Q: What does DFT (PBEsol) give for CuIn3As2Se2 (P-4m2) (+3% uniaxial strain along [110])?
A: The volume is 26.3 Å³/atom.

Q: What does DFT (PBEsol) give for ordered Sr0.5Ca0.5TaO3 (P4/mmm) (at 8 GPa)?
A: The volume is 12.4 Å³/atom.

Q: What does rev-vdW-DF2 give for InPO3 (R3m) (-0.75% uniaxial strain along [11-20])?
A: The volume is 11.9 Å³/atom.

Task: estimate the DFT (PBE) result for SrSnSe2 (Imma).
Answer: volume 29.9 Å³/atom